Calculated properties

MoNiRu2 (Imm2, no. 44), (100) facet, 6.8 Å thick by r²SCAN+rVV10 (remark: doubtful: it includes the strain energy of another functional's geometry) => surface energy 3.26 J/m2
P2Sr (P21/c, no. 14), (001) facet, 11.9 Å thick by PBEsol (remark: doubtful: the cells may differ in a second way, such as a distortion that only some of them made, so their differences needn't come from the stated change) => surface energy 0.75 J/m2
Ag3Au3Ga (P63/m, no. 176), (10-10) facet, 13.1 Å thick by PET-OMat-S (machine-learned potential) => surface energy 0.71 J/m2
Ag3In6Sr2 (P-62m, no. 189), (10-10) facet, 7.3 Å thick by PBEsol => surface energy 0.78 J/m2
Ge2V3W3 (R32, no. 155), (10-10) facet, 9.8 Å thick by HSE06 (remark: doubtful: it includes the strain energy of another functional's geometry) => surface energy 2.90 J/m2
AsNi2 (Fm-3m, no. 225), (111) facet, 12.5 Å thick by HSE06 (remark: doubtful: it includes the strain energy of another functional's geometry) => surface energy 0.85 J/m2
Ba2GePd (R3m, no. 160), (11-20) facet, 4.5 Å thick by vdW-DF3-opt1 (remark: doubtful: it includes the strain energy of another functional's geometry) => surface energy 0.62 J/m2
Cd3O2S (Cc, no. 9), (010) facet, 11.3 Å thick by MACE-MPA-0+D3(BJ) (machine-learned potential) => surface energy 0.68 J/m2
LiSe2TlZn (C2/m, no. 12), (010) facet, 8.3 Å thick by HSE12+SOC (remark: doubtful: it includes the strain energy of another functional's geometry) => surface energy 0.30 J/m2
Au3Co2Ti3 (P-62m, no. 189), (10-10) facet, 11.8 Å thick by vdW-DF3-opt2 (remark: doubtful: it includes the strain energy of another functional's geometry) => surface energy 2.55 J/m2
Ca2Cl3O2 (C2/m, no. 12), (010) facet, 6.0 Å thick by HSE06 (remark: doubtful: it includes the strain energy of another functional's geometry) => surface energy 0.39 J/m2
ruthenium monoboride (P-6m2, no. 187), (11-20) facet, 7.1 Å thick by r²SCAN+SOC (remark: doubtful: it includes the strain energy of another functional's geometry) => surface energy 3.14 J/m2